First-principles data

1. parallel bilayer of H-WTe2 on SnS2 midway between AbC AbA and AbC BcB stacking, sites lettered from the bottom, anions in capitals, strained to a common lattice: r2SCAN+rVV10 (remark: not checked against measurements; rough, as the gap is nearly or fully closed) energy relative to AbC AbA stacking 10.93 meV per unit cell, interlayer gap Δz between the interfacial atomic planes 3.432 Å, electrostatic potential jump from the vacuum below to the vacuum above 194.6 mV
2. parallel bilayer of H-WTe2 on HfS2 midway between AbC AbA and AbC BcB stacking, sites lettered from the bottom, anions in capitals, strained to a common lattice: r2SCAN+rVV10 (remark: not checked against measurements; rough, as the gap is nearly or fully closed) energy relative to AbC AbA stacking 16.98 meV per unit cell, interlayer gap Δz between the interfacial atomic planes 3.418 Å, electrostatic potential jump from the vacuum below to the vacuum above 276.7 mV